Computed values

* cobalt trifluoride [R-3c]: HSE06 maximum site-projected spin moment 3.360 μ_B; vs measured: ordered moment 4.4 μB (for Co, 4.2 K)
* Ag3CdPt6 [Pm], +0.75% biaxial strain in the (010) plane: PBEsol volume per atom 15.8 Å^3/atom
* MgCdSi2Sb2As2 [C2]: HSE06 calculated energy band gap 1.17 eV
* LuNaK2F6 [I4/m]: HSE06 calculated lowest direct bandgap 8.596 eV
* Hf3MoRu2 [P4/mmm]: MACE-MPA-0 (machine-learned potential) (remark: without LO-TO splitting) maximum zone-center phonon frequency (no LO-TO splitting) 210 1/cm
* PdP2 [C2/c]: r²SCAN polycrystalline shear modulus in the Voigt-Reuss-Hill approximation 66.47 GPa, Young's modulus (Voigt–Reuss–Hill average) 168.8 GPa, ν (Hill average) 0.270, longitudinal sound speed in the polycrystalline material 6.173 km/s, transverse sound velocity v_t of the polycrystalline aggregate 3.464 km/s
* pyrite-type cobalt phosphosulfide: PBEsol+U mean electronic dielectric constant ε_∞ 17.28, static refractive index n(0) averaged over directions 4.157, double refraction (n_e − n_o) 0.000
* YNaSSe [R3m]: PBEsol+D3(BJ)+SOC lowest q = 0 optical phonon frequency ν_opt (minus sign if imaginary) 139.4 1/cm
* AlIn2N2As [P3m1]: PBEsol volume per atom 17.3 Å^3/atom
* copper(III) oxide [Fdd2]: PBEsol (remark: without LO-TO splitting) maximum zone-center phonon frequency (no LO-TO splitting) 625 1/cm
* CaIrPtSi2 [I-4m2]: r²SCAN lowest q = 0 optical phonon frequency ν_opt (minus sign if imaginary) 103.7 1/cm
* ordered ZnS0.25Se0.5Te0.25 [Pmm2], +2.4% shear strain between [100] and [010]: HSE06 average nearest-neighbor distance ⟨d_NN⟩ 2.463 angstrom, minimum first-shell distance around Te 2.609 angstrom, distance from tellurium to the furthest atom in its first coordination sphere 2.611 angstrom
* ordered Cs0.5Rb0.5ZnP [P-3m1]: mTASK directionally averaged hole effective mass (harmonic mean) 0.264 m_0
* indium niobate [Pnc2], -1.2% biaxial strain in the (001) plane: PBEsol elastic strain energy 3.001 meV per atom, average of the two in-plane principal stresses (tension taken as positive) -3.306 GPa
* PbGe5Si2 [P3m1]: r²SCAN (remark: without LO-TO splitting) maximum zone-center phonon frequency (no LO-TO splitting) 462 1/cm
* K5AgO2S [P4/mmm]: r²SCAN formation energy -1.16 eV per atom
* bismuth selenide [P21/m], -4.5% biaxial strain in the (100) plane, other dimensions held: PET-MAD-S 1.6 (machine-learned potential) elastic strain energy 30.52 meV per atom, average of the two in-plane principal stresses (tension taken as positive) -3.774 GPa
* Zn3CaO4 [P-4m2]: PBEsol conduction-band effective mass 0.24 m_0
* AuNbBaAs2 [I-4m2]: r²SCAN density of states within about 0.2 eV of the Fermi energy 0.839 states/eV per atom, isotropically averaged Drude plasma energy 2.463 eV, Drude ħω_p (ab-plane component) 2.695 eV, intraband plasma frequency ω_p (E ∥ c) 1.914 eV, product of resistivity and electron mean free path, averaged over directions 21.24 10⁻¹⁶ Ω m², resistivity–mean free path product in the basal plane 18.29 10⁻¹⁶ Ω m²
* PbCs2Br6 [Fm-3m]: PBEsol volume per atom 35.7 Å^3/atom
* Ga2B2N2SbAs [Cm]: optB88-vdW (remark: doubtful: it includes the strain energy of another functional's geometry) mixing enthalpy with respect to P3m1 GaBNSb and P3m1 GaBNAs 20.29 meV per atom
* L12 Pd3Pt: WC density of states within about 0.4 eV of the Fermi energy 1.664 states/eV per atom
* orthorhombic NiGe [Pnma], -0.8% biaxial strain in the (010) plane: HSE06 calculated energy band gap 0.00 eV
* stannite copper cadmium tin sulfide, at 6 GPa: LDA (remark: without LO-TO splitting) maximum zone-center phonon frequency (no LO-TO splitting) 378 1/cm
* AgFeSr2O6 [R-3]: WC volume per atom 12.2 Å^3/atom
* Sn3Si4 [R-3m]: optPBE-vdW density of states within about 0.4 eV of the Fermi energy 0.050 states/eV per atom
* CdSiN2 [I-42d], at 20 GPa: vdW-DF calculated lowest direct bandgap 2.762 eV
* SrRhZn [P-6m2]: mBEEF density of states within about 0.2 eV of the Fermi energy 0.327 states/eV per atom, average v_F 7.359 10⁵ m/s
* ordered ZrSi0.25Ge0.75 [Pm]: r²SCAN volume per atom 18.5 Å^3/atom
* ordered Hf0.25Zr0.75S0.75Se1.25 [P3m1]: LDA (remark: doubtful: the gap is so narrow that the bands may be inverted) conduction-band effective mass 0.50 m_0
* Pd5NiV2 [I4/mmm]: LDA (remark: doubtful: it includes the strain energy of another functional's geometry) mixing enthalpy with respect to Pm-3m VPd3 and Pm-3m VNi3 35.70 meV per atom
* SnPdAg2Mg2 [Cm]: PBEsol (remark: doubtful: the reference from which the result counts may be unsound) mixing enthalpy with respect to P-3m1 Mg2Pd3Sn and P-3m1 Mg2Ag3Sn -13.52 meV per atom